Calculated properties

Q: What does PBEsol give for the (100) surface of BeAg2SnTe4 (I-42m) (12.1 Å film)?
A: The CBM depth below vacuum is 4.4 eV.

Task: estimate the r²SCAN result for an ultrathin sheet of ordered ZrS$_{0.5}$Se$_{1.5}$.
Answer: CBM depth below vacuum 5.2 eV

Q: What does HSE12 give for a (100)-oriented BeZn$_2$Te$_3$ surface (No. 44) (8.4 Å thick layer)?
A: The CBM depth below vacuum is 2.8 eV.

Task: estimate the PBEsol result for a (010)-oriented SrNiF$_4$ surface (No. 36) (14.3 Å thick layer) (remark: not the ground state).
Answer: CBM depth below vacuum 4.8 eV

Task: estimate the MS1 result for the (11-20) surface of Pb5Se2Te3 (R-3m) (8.9 Å film).
Answer: CBM depth below vacuum 3.7 eV

Q: What does r²SCAN give for a (100)-oriented Cu$_2$AlBSe$_4$ surface (No. 82) (8.1 Å thick layer) (remark: doubtful: the cells may differ in a second way, such as a distortion that only some of them made, so their differences needn't come from the stated change)?
A: The CBM depth below vacuum is 4.3 eV.

Task: estimate the rVV10 result for the (010) surface plane of Ag$_2$Se (disilver selenide) (No. 62) (9.6 Å thick layer).
Answer: CBM depth below vacuum 4.6 eV

Task: estimate the HSE06 result for a (010)-oriented Ca$_2$HfPbO$_6$ surface (No. 14) (5.8 Å thick layer).
Answer: CBM depth below vacuum 3.2 eV

Q: What does HSE06 give for a (100)-oriented ordered Mg$_{0.5}$Hg$_{0.5}$Te surface (No. 31) (4.6 Å thick layer)?
A: The CBM depth below vacuum is 3.2 eV.

Task: estimate the PBEsol result for a (010)-oriented NaSnF$_2$Br surface (No. 11) (8.1 Å thick layer).
Answer: CBM depth below vacuum 2.3 eV

Q: What does PBEsol give for antimony on the selenium site (site 2 of 2) in a sheet of Mo$_4$S$_5$Se$_2$Te (1 of 8 replaced) (remark: doubtful)?
A: The CBM depth below vacuum is 5.0 eV.

Q: What does r²SCAN give for a (010)-oriented MgHgZnTe$_3$ surface (No. 8) (8.9 Å thick layer)?
A: The CBM depth below vacuum is 3.6 eV.

Task: estimate the HSE06 result for the (010) surface of SbGaS2Te (Cc) (9.3 Å film).
Answer: CBM depth below vacuum 4.5 eV

Q: What does rMS-RPBEl give for a (010)-oriented KHfO$_3$ surface (No. 15) (11.4 Å thick layer)?
A: The CBM depth below vacuum is 1.7 eV.

Task: estimate the r²SCAN result for the (10-10) surface of BaRuV2O8 (P-3m1) (4.8 Å film).
Answer: CBM depth below vacuum 5.1 eV

Task: estimate the r2SCAN+rVV10 result for the (001) surface plane of scheelite-type barium molybdate(VI) (6.3 Å thick layer).
Answer: CBM depth below vacuum 2.5 eV

Q: What does rVV10 give for an ultrathin sheet of YSI (No. 59) (2-layer-thick film)?
A: The CBM depth below vacuum is 4.0 eV.

Q: What does rMGGAC give for an ultrathin sheet of InGaSSe (No. 156) (1L nanosheet) (remark: doubtful)?
A: The CBM depth below vacuum is 3.7 eV.

Q: What does r²SCAN give for a (010)-oriented surface of lithium aluminum selenide (LiAlSe2) (Pna2_1) (12.4 Å slab)?
A: The CBM depth below vacuum is 2.9 eV.

Task: estimate the vdW-DF2 result for a (001)-oriented MgMnF$_4$ surface (No. 15) (5.5 Å thick layer).
Answer: CBM depth below vacuum 4.1 eV

Q: What does optB86b-vdW give for a (001)-oriented MgZrN$_2$ surface (No. 62) (11.1 Å thick layer)?
A: The CBM depth below vacuum is 2.3 eV.

Task: estimate the r2SCAN+D3(BJ) result for an ultrathin sheet of ordered HfS$_{0.5}$Se$_{1.5}$ (No. 11) (2-layer-thick film).
Answer: CBM depth below vacuum 5.0 eV

Task: estimate the HSE06 result for the (001) surface of SrLa2SnO6 (P21/c) (12.0 Å film).
Answer: CBM depth below vacuum 2.5 eV

Q: What does HISS give for a (010)-oriented ScIn$_2$GaN$_4$ surface (No. 8) (6.4 Å thick layer)?
A: The CBM depth below vacuum is 3.9 eV.

Q: What does HSE06 give for a (11$\bar{2}$0)-oriented TlAsTe$_2$ surface (No. 160) (4.2 Å thick layer)?
A: The CBM depth below vacuum is 3.6 eV.

Task: estimate the PBEsol result for the (010) surface plane of ScAlO$_3$ (scandium orthoaluminate) (No. 11) (11.3 Å thick layer).
Answer: CBM depth below vacuum 1.8 eV

Q: What does MS-PBEl give for a slab model of the (110) surface of LiCl (lithium chloride) (around 12 Å in thickness)?
A: The CBM depth below vacuum is 1.6 eV.

Q: What does PBEsol give for a (100)-oriented ordered Ga$_{0.6}$Al$_{0.4}$P surface (No. 44) (7.7 Å thick layer)?
A: The CBM depth below vacuum is 4.3 eV.

Q: What does HSE03 give for a (110)-oriented beta-barium fluorozirconate surface (15.8 Å thick layer)?
A: The CBM depth below vacuum is 1.5 eV.

Task: estimate the HSE06 result for a (001)-oriented YMoN$_3$ surface (No. 15) (8.6 Å thick layer).
Answer: CBM depth below vacuum 3.9 eV

Q: What does r2SCAN+D3(BJ) give for an ultrathin sheet of Te$_2$As$_2$Se (No. 166) (1L nanosheet)?
A: The CBM depth below vacuum is 4.0 eV.

Task: estimate the r²SCAN result for a (110)-oriented CaCuAs surface (No. 109) (7.2 Å thick layer).
Answer: CBM depth below vacuum 3.5 eV